We ran r2SCAN meta-GGA on a near-interfacial V_O center in the SiO₂ (amorphous)/β-Ga₂O₃(2̄01) stack (0.4 Å into the amorphous SiO2 from interface 1, total charge 0, reaction: the O vacancy + H2 → 2 H on its cations) (remark: one path at one site in one model; not checked against measurements) and found that its initial-state energy on the reaction path, measured from the bare neutral site and isolated H₂ is 0.33 eV, its energy of the transition state with respect to the neutral site plus free H₂ is 0.76 eV and its formation energy of the final state from the neutral site and gas-phase H₂ is -2.21 eV. When a regular Zr-O bond near the interface of crystalline monoclinic ZrO₂(001) on amorphous SiO₂ (0.3 Å into the monoclinic ZrO2 from interface 1, total charge 0, reaction: Zr-O + H2 → Zr-H + H-O) is calculated with RPBE (remark: one path at one site in one model; not checked against measurements), the initial-state energy on the reaction path, measured from the bare neutral site and isolated H₂ is 0.33 eV, the energy of the transition state with respect to the neutral site plus free H₂ is 2.00 eV and the formation energy of the final state from the neutral site and gas-phase H₂ is 1.43 eV. When an O vacancy near the interface of SiO2 on the polar faces of Al0.25Ga0.75N (3.0 Å into the amorphous SiO2 from interface 1, the metal face, (0001), of Al0.25Ga0.75N against SiO2, total charge 0, reaction: Si-Si + H2 → Si-H + H-Si) is calculated with HISS (remark: one path at one site in one model; an end point may not be fully relaxed; not checked against measurements), the initial-state energy on the reaction path, measured from the bare neutral site and isolated H₂ is 0.81 eV, the energy of the transition state with respect to the neutral site plus free H₂ is 1.45 eV and the formation energy of the final state from the neutral site and gas-phase H₂ is -0.73 eV. We ran r2SCAN+rVV10 on an O vacancy near the o-HfO₂(100)/a-SiO₂ interface (5.0 Å into the amorphous SiO2 from interface 1, total charge 0, reaction: Si-Si + H2 → Si-H + H-Si) (remark: one path at one site in one model; may include a change elsewhere in the stack; not checked against measurements) and found that its initial-state energy on the reaction path, measured from the bare neutral site and isolated H₂ is -0.09 eV, its energy of the transition state with respect to the neutral site plus free H₂ is 1.91 eV and its formation energy of the final state from the neutral site and gas-phase H₂ is -0.93 eV. We ran HISS on an ordinary Si-O bond near the interface of HfO₂ with Si(001) (0.4 Å into the Si from interface 1, the upper (001) face of Si against HfO2, total charge 0, reaction: Si-O + H2 → Si-H + H-O) (remark: one path at one site in one model; not checked against measurements) and found that its initial-state energy on the reaction path, measured from the bare neutral site and isolated H₂ is 0.42 eV, its energy of the transition state with respect to the neutral site plus free H₂ is 2.69 eV and its formation energy of the final state from the neutral site and gas-phase H₂ is 2.49 eV. When a regular Si-O bond near the interface of SiO2 on relaxed Si0.25Ge0.75(001) (0.4 Å into the Si0.25Ge0.75 from interface 1, total charge 0, reaction: Si-O + H2 → Si-H + H-O) is calculated with r2SCAN meta-GGA (remark: one path at one site in one model; not checked against measurements), the initial-state energy on the reaction path, measured from the bare neutral site and isolated H₂ is 0.11 eV and the energy of the transition state with respect to the neutral site plus free H₂ is 2.32 eV. When a regular Si-N bond near the interface of Si3N4 on Si(001) (1.7 Å into the amorphous Si3N4 from interface 2, total charge 0, reaction: among the atoms of Si-N + H2, a step that breaks H-H and forms Si-H and N-H) is calculated with HISS (remark: one path at one site in one model; not checked against measurements), the initial-state energy on the reaction path, measured from the bare neutral site and isolated H₂ is 0.78 eV and the formation energy of the final state from the neutral site and gas-phase H₂ is 2.20 eV. When an O vacancy near the interface of amorphous ZrO2 on amorphous Al2O3 (5.2 Å into the amorphous Al2O3 from interface 1, total charge 0, reaction: the O vacancy + H2 → 2 H on its cations) is calculated with r2SCAN+rVV10 (remark: one path at one site in one model; not checked against measurements), the initial-state energy on the reaction path, measured from the bare neutral site and isolated H₂ is 0.60 eV, the energy of the transition state with respect to the neutral site plus free H₂ is 1.13 eV and the formation energy of the final state from the neutral site and gas-phase H₂ is -0.91 eV. When an O vacancy in the near-interface region of the SiO₂/4H-SiC stack with polar interfaces, model 3 (0.6 Å into the amorphous SiO2 from interface 2, the C face, (000-1), of 4H-SiC against SiO2, total charge 0, reaction: Si-C + H2 → Si-H + H-C) is calculated with RPBE (remark: one path at one site in one model; may include a change elsewhere in the stack; not checked against measurements), the initial-state energy on the reaction path, measured from the bare neutral site and isolated H₂ is 0.33 eV, the energy of the transition state with respect to the neutral site plus free H₂ is 3.04 eV and the formation energy of the final state from the neutral site and gas-phase H₂ is 0.89 eV. When an O vacancy near the interface of amorphous Al2O3 on SnO(001) (1.7 Å into the amorphous Al2O3 from interface 1, total charge 0, reaction: the O vacancy + H2 → 2 H on its cations) is calculated with r2SCAN+rVV10 (remark: one path at one site in one model; not checked against measurements), the initial-state energy on the reaction path, measured from the bare neutral site and isolated H₂ is -0.12 eV, the energy of the transition state with respect to the neutral site plus free H₂ is 0.65 eV and the formation energy of the final state from the neutral site and gas-phase H₂ is -0.92 eV.